According to r²SCAN, one impact of a neutral 5 eV F atom on bare amorphous InGaZnO4 (incident along the normal, aimed at a point 0.1 Å from the highest In atom, on a line that passes 1.69 Å from O at the top and 0.10 Å from In 1.2 Å below the top, slab at 0 K, at the moment of the greatest force on the projectile) (remark: not checked against measurements; one trajectory, not a mean; a learned potential made the glass) has a potential energy with respect to the substrate at rest and the projectile at infinite separation of 3.51 eV.

According to r2SCAN on HSE06 geometries, Os$_{Al}$ in alpha-Al$_{2}$O$_{3}$ [R$\bar{3}$c, No. 167] (charge +2, spin 3/2, about C3 symmetry, nucleus: Al with 6 O at 1.84 to 1.98 Å, 3.52 Å from the atom with the most spin, mean of 3 alike) (remark: the isotropic part lacks core polarization) has a ²⁷Al Fermi contact coupling A$_{iso}$ of 1.72 MHz and a ²⁷Al anisotropic hyperfine constant b (A∥ = a + 2b) of 0.61 MHz.

At the r²SCAN level, an O atom (bonded to 3 In and 1 Zn; 3.89 Å from the defect) at an O vacancy holding one H (charge -1; as H on metal; the missing O was bonded to 3 In and 1 Zn; nearest metals In at 2.1 Å, In at 2.1 Å, Zn at 2.2 Å, In at 2.6 Å and Zn at 3.7 Å) in amorphous In-Ga-Zn oxide (In:Ga:Zn = 10:1:1) (remark: not checked against measurements; a learned potential made the glass; it may ionize in a larger cell; metals trap two of the electrons, and in HSE06 such forms are almost never as stable as charge +1; without the cell's charged background, about 0.2 eV higher per unit of positive charge; with the core hole its sign may differ) shows an O 1s XPS binding energy shift (initial-state approximation) referenced to the mean of all O sites in the defect-free film of -0.22 eV and an initial-state O 1s core-level binding energy shift relative to the same atom in the defect-free structure of -0.26 eV.

At the r²SCAN level, a Zn atom (bonded to 4 O; to 5 O without the defect; 2.10 Å from the defect) at an O vacancy (charge 0; the missing O was bonded to 1 In and 3 Zn; nearest metals In at 1.7 Å, Zn at 1.8 Å, Zn at 2.1 Å, Zn at 2.5 Å and In at 3.3 Å) in amorphous In-Zn oxide (In:Zn = 1:3) (remark: such values missed their lab check; a learned potential made the glass; it may ionize in a larger cell) shows a ⁶⁷Zn quadrupole coupling constant (C_Q) of -19.6 MHz and an EFG asymmetry parameter η of 0.47.

At the r2SCAN+rVV10 level, a C atom (in C4H10AlO; bonded to 3 H and Al) of the adsorbed product of the step AlMe2(OiPr) → AlMe(OiPr)* + Me* on clean Ir(111) surface (coverage 0.98 per nm²) (remark: the product may have lower forms) shows a C-H bond distance of 1.09 Å, a C-Al bond distance of 1.95 Å and a z − z(top heavy atom of the adsorbate-free surface) of 3.8 Å.

According to r2SCAN ΔSCF on r2SCAN+rVV10 geometries, an As atom (bonded to 3 H, and to Zr of the surface) of intact adsorbed AsH3 on bare monoclinic ZrO2(-111) (coverage 0.75 per nm²) (remark: its lab check passed, but had no case like this; its calibration, in a metal, may not carry over) has a BE(As 3d5/2) relative to E$_{vac}$ of the surface prior to adsorption (single-line experimental calibration) of 48.41 eV.

According to RPBE//rev-vdW-DF2, the reaction Rh(acac)(cod)(g) → Rh(s) + cod(g) + 4/5 Hacac(g) + 3/10 C2H2(g) + 2/5 CO(g) (Hacac: acetylacetone (enol), acac: acetylacetonate, cod: 1,5-cyclooctadiene) (remark: this method missed its lab check, putting depositions too far uphill) has an electronic energy of reaction of 0.97 eV, a thermodynamic driving force as ΔG of reaction at 200 °C, each gas at 1 bar of -0.46 eV, a thermodynamic driving force as ΔG of reaction at 300 °C, each gas at 1 bar of -0.73 eV and a thermodynamic driving force as ΔG of reaction at 400 °C, each gas at 1 bar of -1.00 eV.

At the r²SCAN level, an O atom (bonded to 2 In and 2 Ga; 3.83 Å from the defect) at an O vacancy holding two H (charge +2; as one H on metal and a hydroxyl; the missing O was bonded to 2 In and 1 Ga; nearest metals Ga at 1.7 Å, In at 2.3 Å, In at 2.9 Å, In at 3.3 Å and Zn at 3.4 Å) in amorphous In-Ga-Zn oxide (In:Ga:Zn = 3:1:1) (remark: not checked against measurements; a learned potential made the glass; includes a lasting rearrangement of the glass; without the cell's charged background, about 0.2 eV higher per unit of positive charge; with the core hole its sign may differ) shows an O 1s XPS binding energy shift (initial-state approximation) referenced to the mean of all O sites in the defect-free film of -0.17 eV and an initial-state O 1s core-level binding energy shift relative to the same atom in the defect-free structure of 0.19 eV.

At the RPBE//rev-vdW-DF2 level, the dissociation step SiH(CH$_{3}$)$_{3}$(ad) → SiH(CH$_{3}$)$_{2}$(ad) + CH$_{3}$(ad) on Mo(110) precovered with 7.1 × 10¹⁴ CH$_{3}$/cm² (1.12 nm² cell) (remark: the layer rearranges into a higher form than its reference, and a lower one may exist; only an estimate, as no saddle converged; the reactant is unbound in this method, so this means little) shows an E$_{a}$ from the adsorbed reactant of 3.49 eV.

According to HSE, S on O's site next to interstitial H in α-quartz SiO2 [P3221] (charge 0, spin 1/2, about C1 symmetry, nucleus: O with 2 Si at 1.60 to 1.61 Å, 2.4 Å from the atom with the most spin) (remark: this charge is never the stable one) has an isotropic hyperfine parameter a for ¹⁷O of -27.2 MHz, an anisotropic part b of the ¹⁷O hyperfine interaction (A∥ = a$_{iso}$ + 2b) of -3.66 MHz, a ¹⁷O quadrupole coupling constant of -5.61 MHz, an EFG asymmetry parameter η of 0.12, a spin density integrated over the atom's Voronoi cell of 0.022 electrons and a s-projected spin magnetization within the atom's PAW sphere of 0.003 electrons.

At the r2SCAN+rVV10 level, a lone Nb adatom at a step of Al(100) whose edge runs along a close-packed row (remark: this method missed its lab check on metal adatoms; functionals disagree on its spin; one such structure, met by chance) shows an adsorption energy from the isolated gas-phase atom, surface-incorporated or rearranged configuration of -6.498 eV.

According to PBEsol ΔSCF on r2SCAN+rVV10 geometries, an N atom (in C4H13N2Si; bonded to 2 C and Si) of the adsorbed product of the step SiH(NMe2)3 → SiH(NMe2)2* + NMe2* on bare (10$\bar{1}$0) facet of hexagonal wurtzite ZnO (coverage 0.75 per nm²) (remark: not checked against measurements; the product may have lower forms) has a ΔBE(N 1s) vs. N bonded to 2 C and Si in SiH(NMe2)3(g) of 0.68 eV.

According to r2SCAN+rVV10, antipolar orthorhombic (Pbca) Hf$_{0.5}$Zr$_{0.5}$O$_{2}$ doped with 6.25 cat.% Ba, charge-compensated by oxygen vacancies on 3.12% of the O sites (clamped to the polar phase's (001) plane at 0% biaxial strain, in its own lowest orientation, one quasi-random Hf15Zr15Ba2O62 cell) (remark: not checked against measurements) has an energy difference from the polar Pca2_1 film, E − E$_{film}$(Pca2_1) of -24.8 meV per formula unit.

At the HSE level, a Si atom (bonded to 4 O at 1.57 to 1.82 Å; 2.7 Å from the defect's centre; 5.3 Å into the amorphous SiO2 from the interface) at an O vacancy (charge +2; 4.3 Å into the amorphous SiO2 from the interface) in a stack of SiO$_{2}$ on (1$\bar{1}$00) GaN (remark: one small model of the interface) shows a silicon partial atomic charge (IAO scheme, ground state) of 1.85 e.

According to ωB97M-V//ωB97X-D3(BJ), Sn(CH$_{3}$)$_{4}$ + BH$_{3}$ → SnH(CH$_{3}$)$_{3}$ + BH$_{2}$CH$_{3}$ (gas-phase ligand exchange) (remark: not checked against measurements) has an enthalpy change from reactants to products at 298 K of -31.7 kJ mol⁻¹, a Gibbs free energy of reaction at 100 °C and 1 bar of -42.4 kJ mol⁻¹, a Gibbs free energy of reaction at 200 °C and 1 bar of -45.5 kJ mol⁻¹, a Gibbs free energy of reaction at 300 °C and 1 bar of -48.6 kJ mol⁻¹ and a Gibbs free energy of reaction at 400 °C and 1 bar of -51.7 kJ mol⁻¹.

According to LAK on r2SCAN geometries, an O atom (bonded to 2 In and 2 Zn; to 1 In and 2 Zn without the defect; 3.11 Å from the defect) at an O vacancy (charge 0; the missing O was bonded to 2 In and 2 Zn; nearest metals In at 1.4 Å, Zn at 1.7 Å, In at 2.6 Å, Zn at 2.7 Å and Zn at 3.0 Å) in amorphous indium zinc oxide with an atomic In:Zn ratio of 1:1 (remark: such values missed their lab check; a learned potential made the glass; it may ionize in a larger cell) has a C_Q(¹⁷O) of 1.43 MHz.

According to rev-vdW-DF2//r2SCAN+rVV10, the etch step (*Si)SiF3 + Cl(g) → *Si• + SiClF3(g) (Cl• breaking the last Si-Si back bond; once the site has reacted with 2 F2) on Si(110) terminated with one F per outermost Si atom (1.25 nm² cell) (remark: not checked against measurements; without the halogen atom's spin-orbit coupling) has an adsorption energy of the reactant in the initial state, negative when bound of -0.20 eV, an E$_{rxn}$, isolated reactants to isolated products of -3.44 eV and a reaction energy from the separated reactants to the adsorbed products, before desorption of -3.66 eV.

According to G0W0@ωB97X-D3(BJ)//ωB97X-D3(BJ), gaseous Ta(NtBu)(OH)3 (name: (tert-butylimido)trihydroxotantalum) (remark: not checked against measurements) has a binding energy of occupied level 13, counted from the highest, with levels of like energy grouped of 22.3 eV, a binding energy of occupied level 14, counted from the highest, with levels of like energy grouped of 22.6 eV, a binding energy of occupied level 15, counted from the highest, with levels of like energy grouped of 26.5 eV and a binding energy of occupied level 16, counted from the highest, with levels of like energy grouped of 30.4 eV.

According to HISS, a Ge monovacancy near the interface between GeO$_{2}$ and Ge(001) (0.9 Å into the Ge from interface 1, at a site bonded to 2 Ge + 2 O, Fermi level at the VBM of Ge, against Ge) (remark: one site in one model; the defect moves or rebonds away from this site; not converged with the cell's size; not checked against measurements) has a formation energy of the defect with charge q = -4 of 6.03 eV.

At the TASK on r2SCAN+rVV10 geometries level, hexagonal WSe$_{2}$ (2H, P63/mmc) with 6.25% F occupancy of the Se site (2.0×10²¹ F atoms/cm³) (bulk layered crystal, periodic array of neutral dopants, at the undoped r2SCAN+rVV10 lattice, site symmetry m, no spin-orbit coupling) (remark: not checked against measurements; another form is close in energy, and other methods may prefer it) shows a shift on doping of the fourth-lowest level into which the conduction band edge splits (majority spin) of 0.217 eV and a spectral weight of the fourth-lowest level into which the conduction band edge splits (majority spin) of 19 %.

According to GGA-PBEsol, migration of the sulfur interstitial in 3C-SiC [F$\bar{4}$3m, No. 216] (path: the lowest for long-range travel, charge 0) (remark: depends on the cell's size; not checked against measurements) has an activation energy for migration of 1.19 eV, a volume of migration, defined as +∂E$_{m}$/∂p of 0.8 Å3, a strain derivative of the migration barrier for biaxial strain in the (001) plane (tensile positive), minimum over orientations of -65 meV/%, a rate of change of the diffusion barrier with equibiaxial tensile strain in the (001) plane, highest value over orientations of 90 meV/%, a min. dE_m/dε over orientations (uniaxial stress ∥ [110], tensile ε > 0) of -63 meV/% and a highest change in migration barrier per unit tensile strain over all orientations, uniaxial stress along [110] of 158 meV/%.

According to ωB97M-V/SMD//B3LYP-D4, the edge-site SiF$_{2}$-Si bond of a Si10 cluster model of H-terminated Si(100), oxidized in water by a H$_{2}$O$_{2}$ + HF mixture (3 further explicit waters, etchant at 1 mol/L, its parts already together, multistep oxidation) (remark: this method missed its lab check) has a contribution of the gas-phase electronic energy to Δ‡G at T = 25 °C of 17.6 kJ mol⁻¹, a solvation part of ΔG$_{act}$ (continuum model, T = 25 °C) of -15.6 kJ mol⁻¹, a ΔZPE term of the free-energy barrier ΔG‡ at 25 °C of -1.3 kJ mol⁻¹, a ΔH$_{therm}$ contribution to ΔG‡(25 °C) of -0.2 kJ mol⁻¹ and a −TΔS‡ at 25 °C of 58.0 kJ mol⁻¹.

According to G0W0@ωB97X-D3(BJ)//ωB97X-D3(BJ), gaseous InMe(dmae) (name: (2-dimethylaminoethoxo)(methyl)indium) (remark: not checked against measurements) has a binding energy of occupied level 1, counted from the highest, with levels of like energy grouped of 6.7 eV, a binding energy of occupied level 2, counted from the highest, with levels of like energy grouped of 8.8 eV, a binding energy of occupied level 3, counted from the highest, with levels of like energy grouped of 9.0 eV, a binding energy of occupied level 4, counted from the highest, with levels of like energy grouped of 9.4 eV, a binding energy of occupied level 5, counted from the highest, with levels of like energy grouped of 9.8 eV and a binding energy of occupied level 6, counted from the highest, with levels of like energy grouped of 10.0 eV.

According to rev-vdW-DF2, ScBr$_{3}$ adsorbed on the CH$_{3}$CH(CH$_{2}$)CH$_{3}$-precovered (3.4 nm⁻²), Al/Sc-terminated Al$_{3}$Sc(111) surface (1.16 nm² cell) (remark: the layer rearranges into a higher form than its reference, and a lower one may exist) has a smallest bond length between Sc of the adsorbate and Al of the surface of 2.85 Å, a smallest bond length between Br of the adsorbate and Sc of the surface of 2.73 Å and a longest Sc–Br bond in the adsorbed species of 2.63 Å.